First-principles data

1. Ni6Si7Ge (space group Pm): PET-OMat-S (machine-learned potential) E_form -0.33 eV/atom
2. BaSrGa4O8 (space group P-31m), neutral copper interstitial, 42-atom cell, from the pure elements: MACE-MPA-0 (machine-learned potential) ΔEf 2.11 eV
3. Sn5Se6 (space group C2/m), (010) surface, 12.3 Å film: DFT (LDA) density of states N(E) averaged over approximately EF ± 0.2 eV 0.268 states/eV per atom
4. HgZn2S3, (11-20)-cut slab, about 8 Å thick (on the ordered crystal's own axes), with Se for the outermost S: DFT-HSE06 valence band maximum below the vacuum level 6.42 eV